First-principles data

Crystal	Symmetry	Theory	Remark	Hole mass (harmonic mean over directions) [m_e]
cubic SrSnO₃	#221	r²SCAN	doubtful	1.042